ThPa2Fe (space group Cmcm)
functional: r2SCAN
D(E$_F$) with spin-orbit interaction: 1.15 per eV per atom

Cu1 Ta1 Zr1 (space group P4/nmm, #129)
functional: r2SCAN
D(E$_F$) with spin-orbit interaction: 0.89 per eV per atom
spin-orbit-corrected cohesive energy E$_{coh}$: 5.71 eV/atom